Computed values

r2SCAN meta-GGA predicts that HfSiAs (P4/nmm) has a formation energy from the elements of -0.75 eV per atom.
r2SCAN meta-GGA gives Co2FeMn (No. 123) a principal plasma energy ratio ħω_p,mid/ħω_p,max of 0.95, a solar absorptance αs (flat surface) of 43 %, a visible light transmittance of a film 10 nm thick of 19 %, a −Re(ε)/Im(ε) at a wavelength of 633 nm of 0.00, a 633 nm reflectivity of 54 % and a difference in %R between polarizations (λ = 633 nm) of 0 points.
r2SCAN meta-GGA predicts that AlNdBa2O5 (No. 4) has a G of 41 GPa and an E-modulus of 102 GPa.
r2SCAN meta-GGA gives Al3Co7 (No. 12) a highest magnetic moment on any atom of 2.19 μ_B, a μ_0M_s of 1.08 T, a magnitude of the spin polarisation of the Fermi-level density of states of 37 % and a magnetic energy difference ΔE = E_other − EFM (lowest-energy other order) of 45 meV per magnetic atom.
r2SCAN meta-GGA gives the Co4Tc3Si (1 1 2) surface (No. 139) a surface energy σ of 2.56 J m-2.
r2SCAN meta-GGA gives ZrGaSe (No. 129) a total magnetic moment per atom of 0.00 μ_B/atom.
r2SCAN meta-GGA predicts that NiY2 (No. 12) (remark: the magnetic order is undecided) has a total magnetic moment per atom of 0.18 μ_B/atom.
Boltzmann equation in the hybrid HSE06 predicts that magnesium cyanamide (MgCN2) (No. 166) (temperature: 300) has a mean phonon thermal conductivity at room temperature from Boltzmann transport with the HSE06 hybrid functional of 21.74 W/(m·K), a lowest directional lattice thermal conductivity at room temperature from the Boltzmann transport equation with HSE06 of 19.50 W/(m·K), a HSE06 Boltzmann-transport lattice thermal conductivity anisotropy (highest/lowest direction) at room temperature of 1.35, an avg. phonon linewidth/frequency (300 K, BTE, HSE06) of 1.24 % and a relative coherence contribution to the lattice thermal conductivity at room temperature (BTE, HSE06) of 1.22 %.
the Boltzmann equation for a metal (on r2SCAN's electron-phonon coupling, with PBEsol's spin-orbit correction) gives Sn6PdBa2 (No. 164) an electronic mean free path ℓ at room temperature from r²SCAN, with any spin–orbit coupling correction included of 5.4 nm, a resistivity due to phonon scattering at room temperature, calculated with the r2SCAN functional and any correction for spin-orbit interaction of 54.50 uOhm cm, a line resistivity at 8 nm linewidth and 300 K (square cross-section, r2SCAN with any spin-orbit coupling correction) of 75.9 uOhm cm, an electron transport relaxation time τtr at room temperature (Drude model, r2SCAN, incl. any SOC correction) of 6.6 fs, a resistivity anisotropy ρ_max/ρ_min of 1.40 and a phonon-limited electrical resistivity at room temperature in the lowest-resistivity direction of 49.36 uOhm cm.
r2SCAN meta-GGA gives Ga3Mn2 (No. 139) a density of 7.29 g/cc, a signed distance to the hull of all other phases (positive above) of 89 meV per atom, an energy of cohesion of 3.11 eV per atom and a total density of states (TDOS) at EF of 0.29 per eV per atom.
HSE06 hybrid DFT gives WMgSrBaO6 (No. 216) a calculated smallest valence-to-conduction band separation at the same k-point of 4.40 eV.
r2SCAN+rVV10 predicts that Th2AsTe (No. 166) has an incompressibility of 91 GPa.
r2SCAN meta-GGA gives wurtzite gallium(III) arsenide an incompressibility of 72 GPa. Measurements on GaAs (cubic, F-43m) find a bulk modulus of 75 GPa.
r2SCAN meta-GGA gives silver aluminum oxide (AgAlO2) (No. 194) an incompressibility of 175 GPa.
r2SCAN+rVV10 predicts that Ni8Mo (No. 139) has a formation energy from the elements of 0.00 eV per atom.
strained cells' levels (r2SCAN, without spin-orbit coupling) gives scheelite-type barium tungstate an electron DP constant of 1.0 eV.